{"compound": "Mg4PbSiO8", "space_group": "F-43m", "method": "PBEsol", "atomic volume [Å^3/atom]": 11}
{"compound": "GaBP2", "space_group": "P3m1", "system": "(0001) biaxial strain, ε = -1%", "method": "PBEsol", "E_strain [meV atom⁻¹]": 2.568, "mean in-plane stress σ_∥ (positive = tensile) [GPa]": -2.690}
{"compound": "BaMnSb2", "space_group": "I4/mmm", "system": "+1% biaxial strain in the (001) plane", "method": "HSE06", "magnetic moment [Bohr magnetons per atom]": 0.0}
{"compound": "Zr2NO", "space_group": "R-3m", "method": "SevenNet-0 (machine-learned potential)", "remark": "without LO-TO splitting", "highest optical phonon frequency at Γ [cm⁻¹]": 450}